Simulation summary

When Tl₂SnF₂Cl₄ in C2/m (biaxial ε_∥ = -2%, (001) plane) is calculated with rev-vdW-DF2, the calculated bandgap energy is 2.61 eV.
We ran PBEsol on RhAuCu₄ in Pmmm (biaxial ε_∥ = +3%, (001) plane) and found that its density of states N(E) averaged over approximately E_F ± 0.2 eV is 0.740 states/eV per atom, its strain-induced change in total energy is 11.78 meV per atom and its mean biaxial stress (tension positive) is 4.697 GPa.
We ran TM on Ta₃Cd₂ in I4/mmm and found that its volume is 18.8 A^3/atom.
We ran HSE06 on CoNiZrSi₂ in F222 and found that its density of states N(E) averaged over approximately E_F ± 0.4 eV is 0.388 states/eV per atom.
When Ba₄BiO₆ in R3̄c is calculated with MACE-MPA-0 (machine-learned potential), the volume is 19.8 A^3/atom.
We ran PBEsol on AuAg₄ in I4/m and found that its lowest Γ-point phonon frequency excluding acoustic modes (imaginary reported as negative) is 92.97 cm⁻¹.
When NpCuPO in P4/nmm (+2.4% uniaxial strain along [001]) is calculated with PET-OMat-S (machine-learned potential), the strain-induced change in total energy is 3.144 meV per atom and the uniaxial tensile stress (negative in compression) is 3.021 GPa.
We ran PBEsol on TaFeGa5 in P4/mmm (-0.75% biaxial strain in the (001) plane) and found that its strain-induced change in total energy is 0.952 meV per atom and its mean biaxial stress (tension positive) is -1.389 GPa.
We ran PBEsol on defect chalcopyrite mercury indium selenide and found that its hole conductivity effective mass (directional harmonic mean) is 0.153 m₀.
We ran PBEsol on InGa₄P₃Bi₂ in R3m (in the unit cell of InGa₄As₃Bi₂) and found that its density of states N(E) averaged over approximately E_F ± 0.2 eV is 0.118 states/eV per atom.
We ran HSE06+D3(BJ) on Ti₃S₄Te₂ in C2/m and found that its calculated bandgap energy is 0.00 eV.
When LaAlTiO5 in C2/c (-3% biaxial strain in the (001) plane) is calculated with r²SCAN, the hole conductivity effective mass (directional harmonic mean) is 2.864 m₀, the strain-induced change in total energy is 20.48 meV per atom and the mean biaxial stress (tension positive) is -8.801 GPa.
We ran r2SCAN+rVV10 on SiSb₄Te₇ in P3̄m1 (biaxial ε_∥ = -1.2%, (0001) plane) and found that its strain-induced change in total energy is 2.390 meV per atom and its mean biaxial stress (tension positive) is -1.018 GPa.
We ran r2SCAN+D3(BJ) on beta-krypton difluoride (at p = 8 GPa) (remark: without LO-TO splitting) and found that its maximum zone-center phonon frequency (no LO-TO splitting) is 557 cm⁻¹.
When Zr₂VSi₂ in P4/mbm is calculated with PET-OMAD-S (machine-learned potential), the elastic modulus C44 is 114.9 GPa, the polycrystalline Poisson's ratio ν (Hill average) is 0.265, the polycrystalline P-wave velocity is 6.564 km s⁻¹, the polycrystalline shear wave velocity is 3.710 km s⁻¹ and the θ_D^el is 482.1 K.
We ran LDA on TiNb₄ in I4/m and found that its density of states N(E) averaged over approximately E_F ± 0.2 eV is 1.552 states/eV per atom.
When CHCl3 in P63 (at 3 GPa) is calculated with r2SCAN+D3(BJ), the volume is 16.9 A^3/atom.
We ran mTASK on C₄H₁₂CuN₂O₄ in P2₁/c (remark: doubtful: the run may have ended in a false, metastable or unconverged electronic or spin state) and found that its hole conductivity effective mass (directional harmonic mean) is 6.037 m₀ and its maximum atom-resolved spin moment is 0.634 Bohr magnetons.
We ran rVV10 on OsS2Br12 in C2/m (on the lattice of OsSe2Br12) and found that its total magnetic moment per atom is 0.13 μ_B/atom.
When AuCu in Pm3̄m (ε_biax = +2.4% in the (001) plane, all other strains zero) is calculated with LDA (VWN), the density of states N(E) averaged over approximately E_F ± 0.2 eV is 0.319 states/eV per atom and the mean Fermi velocity ⟨v_F⟩ is 10.39 10⁵ m/s.
When MgSn₄Se₅ in I4/m is calculated with LAK (remark: doubtful), the hole conductivity effective mass (directional harmonic mean) is 0.340 m₀.
When Sn₂HgZnS₄ in Cm is calculated with GLLB-SC, the hole conductivity effective mass (directional harmonic mean) is 0.702 m₀.
When Hf3Pd4Si4 in Immm is calculated with HSE06, the density of states N(E) averaged over approximately E_F ± 0.4 eV is 0.225 states/eV per atom.
We ran PBEsol on LiZrPdAl in P4/nmm and found that its calculated bandgap energy is 0.00 eV.
When Li₃AgF₆ in R3 is calculated with r²SCAN, the volume is 10.3 A^3/atom.
When NaCuSe in Cmme (biaxial ε_∥ = -2%, (001) plane) is calculated with MACE-MPA-0 (machine-learned potential) (remark: doubtful: it relaxed to a cell whose proportions differ from the given one's by over 8%), the strain-induced change in total energy is 0.912 meV per atom and the mean biaxial stress (tension positive) is -0.292 GPa.
We ran PBEsol on Pt₂ZnPb₂ in P3̄m1 and found that its lowest Γ-point phonon frequency excluding acoustic modes (imaginary reported as negative) is 64.40 cm⁻¹.
When ZnGaNO in Pca21 (+3% uniaxial strain along [100]) is calculated with WC, the calculated bandgap energy is 1.25 eV.
We ran r²SCAN on Pt₂Ag₅Au₅ in Pmmm (uniaxial strain ε = -1% along [010]) and found that its density of states N(E) averaged over approximately E_F ± 0.4 eV is 0.344 states/eV per atom, its strain-induced change in total energy is 0.425 meV per atom and its uniaxial tensile stress (negative in compression) is -0.711 GPa.
When Ta5Cr3 in P4/mmm is calculated with PET-OMat-S (machine-learned potential), the bulk elastic modulus is 206 GPa.
We ran r²SCAN on Pb4GeSe3Te2 in R-3m and found that its average electron effective mass is 0.17 m₀.
When YPdAu4 in F-43m is calculated with PBEsol, the density of states N(E) averaged over approximately E_F ± 0.2 eV is 0.528 states/eV per atom, the isotropic shear modulus μ (Hill approximation) is 47.95 GPa, the VRH-averaged elastic modulus E is 129.8 GPa, the relative total energy (R3m phase taken as zero) is 60.43 meV per atom, the polycrystalline Poisson's ratio ν (Hill average) is 0.354 and the polycrystalline P-wave velocity is 3.806 km s⁻¹.